Q: What does r²SCAN+rVV10 give for Mo-substitutional Ge in freestanding ML 2H-MoS₂ (remark: not checked against measurements)?
A: The formation energy when neutral (from diamond-structure Ge and bcc Mo) is 5.39 eV.

Q: What does r²SCAN+rVV10 give for Nb_W with adjacent adsorbed H in monolayer 2H-WS₂ without substrate (remark: the same atoms are lower as another defect; a lower bound, as the guest's own compounds aren't counted; not checked against measurements)?
A: The neutral defect formation energy under W-rich conditions (Nb referenced to bcc Nb, H to H₂ gas) is -0.38 eV and the neutral defect formation energy under S-rich conditions (Nb referenced to bcc Nb, H to H₂ gas) is -2.93 eV.